Within r2SCAN ΔSCF, an In atom (neighbours O at 2.08, 2.14, 2.18, 2.19 and 2.27 Å; H at 1.90 Å; nearest metal Ga at 2.98 Å; 1.9 Å from the defect) at an O vacancy holding two H (charge 0; as two H on metals; the missing O was bonded to 3 In and 1 Zn; nearest metals In at 1.8 Å, Zn at 2.0 Å, In at 2.2 Å, In at 2.6 Å and Ga at 3.5 Å) in amorphous form of InGaZnO4 (remark: not checked against measurements; a learned potential made the glass; includes a lasting rearrangement of the glass) is found to have a core-electron binding energy shift ΔCEBE of In 3d from the In mean in the defect-free film of -0.14 eV.
Within r2SCAN ΔSCF, the O_i–Hf_In center in bixbyite indium oxide (charge -1, on the In site with 6 O at 2.13 to 2.23 Å, atom: In with 7 O at 2.14 to 2.59 Å, 2.1 Å from the defect) (remark: such values missed their lab check, which had only other elements) is found to have an In 3d XPS chemical shift vs. the equivalent site in the defect-free crystal of -0.56 eV, an In 3d BE shift referenced to the mean over In sites in the pristine host of -0.55 eV, an initial-state contribution to the In 3d core-level shift relative to the same site in the perfect crystal of -0.56 eV and a core-hole screening component of the indium 3d XPS chemical shift vs. the same crystallographic site in the defect-free crystal of 0.00 eV.